Q: What does r2SCAN with HSE06 band edges give for a neodymium atom occupying a copper lattice site in Cu2GeSe3 (Cc, no. 9) (4a site (0, 0.08, 0), most favorable growth conditions for the defect) (remark: further charges may be stable)?
A: The formation energy for EF in the middle of the band gap is 2.50 eV.

Task: estimate the r2SCAN meta-GGA result for a (1 0 0)-oriented surface of Sr(OH)2 (Pnma, no. 62) (top layer H, then H and O, from the bulk band edges).
Answer: electron affinity 0.4 eV

Q: What does r2SCAN with HSE06 band edges give for a tin atom occupying an indium lattice site in CuAuIn2S4 (Fmm2, no. 42)?
A: The (+1/0) charge transition level above the VBM is 1.36 eV, the (+1/0) charge transition level below the CBM is 0.39 eV, the (0/-1) charge transition level above the VBM is 1.55 eV and the (0/-1) charge transition level below the CBM is 0.20 eV.

Q: What does r2SCAN+rVV10 with HSE06 band edges give for a tin vacancy in MgHgSn2As4 (I-4, no. 82) (Wyckoff position 2d (0, 0.5, 0.75))?
A: The (+2/0) charge transition level above the VBM is 0.05 eV and the (+2/0) charge transition level below the CBM is 0.40 eV.

Task: estimate the r2SCAN with HSE06 band edges result for K on Li's site in K2LiGaF6 (Fm-3m) (remark: further charges may be stable).
Answer: 300 K emission peak width (FWHM) for capture of a CBM electron by the +1 charge state 1.05 eV

Task: estimate the r2SCAN meta-GGA result for a (0 0 1)-oriented surface of Ca2ZnSi3 (Fmmm, no. 69) (top layer half a plane of Ca, then ZnSi).
Answer: specific surface energy 1.1 J/m^2

Q: What does r2SCAN meta-GGA give for a (0001)-oriented surface of Hf4TaC5 (R-3m, no. 166) (top layer half a plane of Hf, then C and Ta)?
A: The WF is 3.5 eV.

Q: What does r2SCAN with HSE06 band edges give for an indium antisite on the yttrium site in h-YInO3 (Wyck. 4b, frac. coords. 1/3 2/3 0.04)?
A: The E_ZPL (electron capture, initial charge +1) is 2.96 eV, the lattice relaxation energy for electron capture by the +1 charge state is 0.92 eV, the average phonon energy for electron capture in charge state +1 is 50 meV, the lower bound on the Huang–Rhys factor S for electron capture in charge state +1 is 18.6, the classical barrier for nonradiative electron capture in the +1 charge state is 1.12 eV and the PL band maximum ħω_max for radiative capture of a CBM electron in charge state +1 is 2.04 eV.

Q: What does r2SCAN with HSE06 band edges give for a gallium antisite on the copper site in CuCdGaS3 (Cm, no. 8) (growth conditions giving the lowest defect formation energy) (remark: further charges may be stable)?
A: The defect formation energy of the +2 charge state for EF at the valence band edge is -0.76 eV and the defect formation energy of the 0 charge state for EF at the valence band edge is 1.67 eV.

Q: What does r2SCAN meta-GGA give for a randomly mixed alloy of (BaxSr1−x)2In2O5 (x = 0.643) (Ima2, no. 46)?
A: The E_f is -2.3 eV atom⁻¹.

Task: estimate the r2SCAN+rVV10 with HSE06 band edges result for a selenium vacancy in AgCu2NbSe4 (P-42m, no. 111).
Answer: 300 K emission peak width (FWHM) for capture of a CBM electron by the +1 charge state 0.44 eV

Q: What does r2SCAN meta-GGA give for YCu6O8 (Fm-3m, no. 225)?
A: The cell volume per atom is 13 Å³ per atom.

Task: estimate the r2SCAN meta-GGA result for an isolated Mn impurity in Ti3O (P-31c, no. 163) (remark: it replaces Ti).
Answer: solution energy at the solubility limit 1.11 eV, volume change of the host lattice -1.1 Å³ per solute atom and impurity moment μ_imp 3.4 μ_B

Q: What does r2SCAN meta-GGA give for a (1 0 0)-oriented surface of CuAl2AsSe2 (I-4m2, no. 119) (top layer CuAl2AsSe2, then CuAl2AsSe2, from the bulk band edges)?
A: The ionization potential is 5.1 eV.

Q: What does r2SCAN meta-GGA give for the (100) surface of Mg5TiZn6 (Cmmm) (ending in Mg5TiZn6 over Mg5TiZn6)?
A: The outward displacement of the outermost Ti atoms relative to the slab centre is -0.26 angstrom.

Task: estimate the r2SCAN meta-GGA result for V_Hf-mediated La_Hf diffusion in polar orthorhombic HfO2 (Pca2_1, no. 29) (q=-5) (remark: The r2SCAN search in 96 sites also met a path whose top is at only about 2.7 eV).
Answer: Em in the (0 1 0) plane 3.16 eV, peak energy of the highest guest-atom jump 2.93 eV and Em (3D, upper bound) 4.43 eV